First-principles data

LuNiP2 (space group No. 65)
functional: DFT (PBE)
cell volume per atom: 15.2 Å3/atom

LiTiZr2O6 (space group No. 87)
functional: SevenNet-0 (machine-learned potential)
cell volume per atom: 10.5 Å3/atom

MgSnH6 (space group No. 148)
functional: HSE06 hybrid DFT
cell volume per atom: 10.9 Å3/atom

Mg3SnSe2Te2 (space group No. 160), biaxially strained by +2.4% in the (11-20) plane
functional: HSE06 hybrid DFT
theoretical VBM–CBM gap: 0.84 eV

Bi12HfO20 (space group I23), +3.6% biaxial strain in the (001) plane
functional: GLLB-SC
theoretical lowest direct bandgap: 4.703 eV

Ti2Pt3S4Se6 (space group No. 156), at 4 GPa
functional: GFN1-xTB (tight binding)
DOS within ~0.4 eV of E_F: 0.975 states/eV per atom

Os2Fe4GaSn (space group No. 38), biaxially strained by -1.2% in the (010) plane
functional: DFT (PBEsol)
DOS within ~0.2 eV of E_F: 0.953 states/eV per atom
spin polarization near E_F: -19.89 %
largest atomic spin magnetic moment: 2.161 μB
E_strain: 4.065 meV/atom
average in-plane normal stress (+ tensile, − compressive): -3.833 GPa

C2ZnN2Se2 (space group No. 14)
functional: r2SCAN meta-GGA
remark: doubtful: it includes the strain energy of another functional's geometry
ΔH_f: 0.19 eV atom⁻¹

FeSi5 (space group I4/mcm), -3% biaxial strain in the (001) plane, other dimensions held
functional: r2SCAN meta-GGA
theoretical VBM–CBM gap: 0.00 eV

Co2Al3 (space group No. 139)
functional: PET-OMat-S (machine-learned potential)
stiffness matrix element C44: 122.5 GPa
Poisson's ratio (Voigt–Reuss–Hill average): 0.297
longitudinal wave velocity of the polycrystalline aggregate: 6.649 km s⁻¹
polycrystalline transverse sound velocity: 3.572 km s⁻¹
elastic-constant Debye temperature T_D: 512.6 K

AgInSnTe4 (space group I-4)
functional: evGW0@r2SCAN
theoretical lowest direct bandgap: 1.476 eV

CdCu3O4 (space group Pm-3n)
functional: DFT (PBEsol)
R at 589 nm: 23.71 %
refractive index n (λ = 589 nm): 1.696
optical constant k at λ = 589 nm: 1.275
refractive index n (λ = 193 nm): 1.366
optical constant k at λ = 193 nm: 1.295

Hf2ReS3Se3 (space group No. 8), +1% biaxial (001) strain at constant perpendicular cell length
functional: r2SCAN+D3(BJ)
avg. NN distance r_NN: 2.517 Å
shortest S–neighbor distance in the first coordination shell: 2.430 Å
longest center-to-vertex distance in the S coordination polyhedron: 2.606 Å

MAX-phase V2GaC
functional: PET-MAD-S 1.6 (machine-learned potential)
cell volume per atom: 11.8 Å3/atom

In2ZnSiO4 (space group No. 12)
functional: MACE-MPA-0 (machine-learned potential)
ΔH_f: -1.63 eV atom⁻¹

InAlP2 (space group No. 115), +3% uniaxial deformation along [001]
functional: DFT (PBEsol)
cell volume per atom: 23.0 Å3/atom

Nb3Mo3SiGe (space group No. 146)
functional: DFT (PBEsol)
DOS within ~0.2 eV of E_F: 0.380 states/eV per atom
G_Hill: 120.6 GPa
Hill-averaged Young's modulus: 307.7 GPa
stiffness matrix element C11: 385.0 GPa
stiffness matrix element C12: 145.2 GPa
stiffness matrix element C13: 155.8 GPa

Pd12AuPb3 (space group P4/mmm)
functional: DFT (PBEsol)
DOS within ~0.4 eV of E_F: 0.745 states/eV per atom

Fe6O (space group No. 162)
functional: PET-OMat-S (machine-learned potential)
remark: doubtful: the cell is unstable against strain in DFT
G_Hill: 17.55 GPa
Hill-averaged Young's modulus: 48.52 GPa
stiffness matrix element C11: 93.96 GPa
stiffness matrix element C12: 75.16 GPa
stiffness matrix element C13: 34.59 GPa
stiffness matrix element C33: 142.1 GPa

ScSiGe (space group No. 63)
functional: MS1
remark: doubtful: it includes the strain energy of another functional's geometry
ΔH_f: -0.35 eV atom⁻¹

BaLaFeSbO6 (space group Cm)
functional: HSE06 hybrid DFT
theoretical VBM–CBM gap: 2.22 eV

HgZn5 (space group No. 189)
functional: PET-OMat-S (machine-learned potential)
remark: without LO-TO splitting
highest-frequency Γ mode without LO–TO splitting: 186 1/cm

FePdAl2 (space group No. 123)
functional: r2SCAN meta-GGA
remark: without LO-TO splitting
highest-frequency Γ mode without LO–TO splitting: 443 1/cm

Sc2Si4O11 (space group No. 2), at 1.5 GPa
functional: r2SCAN+rVV10
cell volume per atom: 13.9 Å3/atom

Hf4C2TeSe (space group No. 187)
functional: r2SCAN meta-GGA
calculated density: 11.74 g cm⁻³
avg. NN distance r_NN: 2.451 Å
lattice constant a: 3.477 Å
unit-cell parameter c: 12.76 Å
average nearest-neighbor distance at the 3-coordinate Hf site: 2.318 Å

CdHg2S2Se (space group No. 160), biaxially strained by -2.25% in the (0001) plane
functional: r2SCAN meta-GGA
remark: doubtful: the gap is so narrow that the bands may be crossed or inverted
theoretical lowest direct bandgap: 0.044 eV

MgAl10O16 (space group No. 160), +1.6% uniaxial deformation along [1-100]
functional: DFT (PBEsol)
E_strain: 2.145 meV/atom
uniaxial stress (+ tensile, − compressive): 4.800 GPa

BaPt2As (space group No. 122)
functional: LDA+SOC
DOS within ~0.2 eV of E_F: 0.376 states/eV per atom

PaRu2In (space group No. 225), biaxially strained by +0.8% in the (001) plane
functional: DFT (PBEsol)
cell volume per atom: 18.1 Å3/atom

Sn4SSeTe2 (space group No. 65), at 2 GPa
functional: PET-MAD-S 1.6 (machine-learned potential)
cell volume per atom: 28.3 Å3/atom

Li2CdSiTe4 (space group No. 121), -2.25% uniaxial deformation along [001]
functional: TM
theoretical VBM–CBM gap: 1.49 eV

In2TiN3 (space group No. 65)
functional: r2SCAN meta-GGA
DOS within ~0.4 eV of E_F: 0.336 states/eV per atom